Simulation summary

the reaction Mo((CH3)3CN)2* → Mo((CH3)3CN)* + (CH3)3CN* on Mo(111) / harmonic transition-state theory on RPBE//rev-vdW-DF2 / log10 kf(200 °C) in s⁻¹: -0.5 / log10 kf(300 °C) in s⁻¹: 1.9 / log10 kf(400 °C) in s⁻¹: 3.5 / base-10 logarithm of the per-site reverse rate constant in s⁻¹ at 300 °C and unit coverages: 7.5